At the r²SCAN level, monoclinic BaRhBi (space group C2/m) shows a calculated band gap E_g of 0.00 eV.

At the r²SCAN level, a cubic CuAl5Se8(100) slab (space group F-43m) shows a surface formation energy of 0.37 J m-2.

According to r²SCAN, an orthorhombic CaAg2Ga(111) slab (space group Pnma) has an E_vac − E_F of 3.58 eV.

According to r2SCAN+rVV10, tetragonal ZnGa2GeAs4 (space group I-42m) has an E_form of -0.33 eV atom⁻¹.